According to r2SCAN+rVV10, Na3Te6Th2Tl [C2/m] has a nearest-neighbour Th–Te distance of 2.97 Å, a nearest-neighbour Na–Te distance of 3.15 Å and a nearest-neighbour Tl–Te distance of 3.36 Å.